First-principles data

## O_i near the a-HfO₂/a-InGaZn₄O₇ interface, a-HfO₂ at 0.3 Å from interface 2, charge state +2: 1 O, charge state -2: 1 Hf + 1 In + 1 Zn
HSE06 hybrid DFT results
remark: one site in one model; shallow levels aren't counted; includes a wider rearrangement of the stack; the defect moves or rebonds away from this site; its depth differs with its charge
stable charge state at the VBM of amorphous InGaZn₄O₇: 2 e
stable charge state with the Fermi level at the conduction band minimum of a-InGaZn₄O₇: -2 e

## interstitial O near the interface of amorphous Al2O3 on amorphous InGaZn4O7, 5.7 Å into the amorphous InGaZn4O7 from interface 1, bonded to 1 Ga + 2 Zn at charge +1, bonded to 3 Ga at charge -2
HISS results
remark: one site in one model; shallow levels aren't counted; includes a wider rearrangement of the stack; the defect moves or rebonds away from this site; its depth differs with its charge
stable charge state at the VBM of amorphous InGaZn₄O₇: 1 e
stable charge state with the Fermi level at the conduction band minimum of a-InGaZn₄O₇: -2 e